Simulation summary

Within PBEsol, 2H-carborundum is found to have a density of 3.221 g/cm³, a mean distance to the nearest neighbour of 1.883 Å, a lattice constant a of 3.075 Å, a lattice constant c of 5.047 Å and a shortest distance from Si to another atom of 1.883 Å. In the lab, SiC (P63mc) shows a density of 3.2 g/cm³ (2H wurtzite, single crystal, X-ray density, X-ray diffraction) and a = 3.08, c = 5.05 Å (2H (wurtzite)).

In3B3N5P [P3m1] was studied in r2SCAN+rVV10, where its density equals 5.807 g/cm³, its mean distance to the nearest neighbour equals 1.771 Å, its lattice constant a equals 2.923 Å, its lattice constant c equals 18.47 Å and its mean distance from the In site to its first shell of neighbours equals 2.078 Å.

Within rev-vdW-DF2, tetragonal O2 Sn1 Zn1 [P4mm, tetragonal] is found to have a density of 5.197 g/cm³, a mean distance to the nearest neighbour of 2.072 Å, a lattice constant a of 3.882 Å, a lattice constant c of 4.582 Å and a mean distance from the Zn site to its 4 nearest neighbours of 2.017 Å.

Within rev-vdW-DF2, trigonal S7 Se1 Sn2 Ti2 [P3m1, trigonal] is found to have a density of 4.112 g/cm³, a mean distance to the nearest neighbour of 2.523 Å, a lattice constant a of 3.572 Å, a lattice constant c of 23.26 Å and a mean distance from the Ti site to its 6 nearest neighbours of 2.465 Å.

Cs2Sn2Cl3I3 [Pmmm] was studied in PBE, where its density equals 3.813 g/cm³, its mean distance to the nearest neighbour equals 3.157 Å, its lattice constant a equals 5.589 Å, its lattice constant b equals 6.088 Å, its lattice constant c equals 12.68 Å and its mean distance from the Sn site to its 6 nearest neighbours equals 3.002 Å.

rock salt tantalum monocarbide was studied in PBE, where its density equals 14.30 g/cm³, its mean distance to the nearest neighbour equals 2.237 Å, its lattice constant a equals 4.475 Å and its mean distance from the Ta site to its 6 nearest neighbours equals 2.237 Å. Experimentally, it has a density of 14.5 g/cm³ (fcc) and a = 4.453 Å (B1 (NaCl type)).

Within r2SCAN, cubic Ge1 Nb1 [F-43m, cubic] is found to have a density of 5.561 g/cm³, a mean distance to the nearest neighbour of 2.523 Å, a lattice constant a of 5.826 Å and a mean distance from the Nb site to its 4 nearest neighbours of 2.523 Å.

trigonal C1 N1 Ta1 W1 [P3m1, trigonal] was studied in PBEsol, where its density equals 15.36 g/cm³, its mean distance to the nearest neighbour equals 2.198 Å, its lattice constant a equals 2.902 Å, its lattice constant c equals 5.794 Å and its mean distance from the W site to its 6 nearest neighbours equals 2.198 Å.

cubic Ca1 O6 Sn2 Sr1 [Fm-3m, cubic] was studied in PBEsol, where its density equals 5.789 g/cm³, its mean distance to the nearest neighbour equals 2.189 Å, its lattice constant a equals 8.088 Å and its mean distance from the Sn site to its 6 nearest neighbours equals 2.022 Å.

tetragonal In4 Se1 [P-42_1c, tetragonal] was studied in PBEsol, where its density equals 7.019 g/cm³, its mean distance to the nearest neighbour equals 2.985 Å, its lattice constant a equals 6.381 Å, its lattice constant c equals 6.254 Å and its mean distance from the Se site to its 8 nearest neighbours equals 3.016 Å.

Within rev-vdW-DF2, 1T-tantalum(IV) selenide is found to have a density of 8.587 g/cm³, a mean distance to the nearest neighbour of 2.606 Å, a lattice constant a of 3.469 Å, a lattice constant c of 6.287 Å and a mean distance from the Ta site to its 6 nearest neighbours of 2.606 Å. Experimentally, it has a density of 8.569 g/cm³ (1T) and a = 3.477, c = 6.263 Å (1T).

tetragonal Ba2 O6 Sb1 Ta1 [P4/mmm, tetragonal] was studied in PBE, where its density equals 7.219 g/cm³, its mean distance to the nearest neighbour equals 2.244 Å, its lattice constant a equals 4.236 Å, its lattice constant c equals 8.633 Å and its mean distance from the Sb site to its 6 nearest neighbours equals 2.199 Å.

NaCdP [P63mc] was studied in PBEsol, where its density equals 3.675 g/cm³, its mean distance to the nearest neighbour equals 2.632 Å, its lattice constant a equals 4.320 Å, its lattice constant c equals 9.304 Å and its mean distance from the Cd site to its 3 nearest neighbours equals 2.511 Å.

trigonal C2 N1 Ta1 Zr2 [P3m1, trigonal] was studied in PBEsol, where its density equals 9.355 g/cm³, its mean distance to the nearest neighbour equals 2.250 Å, its lattice constant a equals 3.230 Å, its lattice constant c equals 7.885 Å and its mean distance from the Ta site to its 6 nearest neighbours equals 2.226 Å.

monoclinic N8 Si3 Zr3 [Pm, monoclinic] was studied in PBEsol, where its density equals 4.125 g/cm³, its mean distance to the nearest neighbour equals 1.824 Å, its lattice constant a equals 8.122 Å, its lattice constant b equals 3.152 Å, its lattice constant c equals 8.254 Å and its β of the conventional cell equals 116.4 °.

Within PBEsol, monoclinic Co2 Fe1 Pt1 [P2/m, monoclinic] is found to have a density of 12.64 g/cm³, a mean distance to the nearest neighbour of 2.564 Å, a lattice constant a of 4.413 Å, a lattice constant b of 2.611 Å, a lattice constant c of 4.448 Å and a β of the conventional cell of 109.1 °.